Calculated properties

Si(001)-2×1 with adsorbed H on all spectator sites, band of the rock of SiH3 bonded to Ge (2 modes per cell) at the reacting site after the step SiH3CH3(g) → SiH3* + CH3* (at the two atoms of one dimer (bare Ge and bare Ge)), slab model with a cell area of 2.4 nm²
functional: DFT (PBEsol)
remark: not checked against measurements; the product may have lower forms; rough, from few k-points
per-cell infrared absorption intensity summed over x and y in the surface plane: 29 km/mol

hydroxylated α-cristobalite SiO2(101) (single silanols, 4.9 OH/nm²), band of the symmetric Mo-Cl stretch of Cl bonded to Mo (one mode per cell) at the reacting site before the step O-MoCl4* + H2O + H2O → O-MoCl3(OH)* + HCl + H2O (earlier: MoCl5 binds at O-H and loses Cl as HCl), slab model with a cell area of 1.6 nm²
functional: rev-vdW-DF2
remark: not checked against measurements
surface-normal component of the infrared intensity per cell: 18 km/mol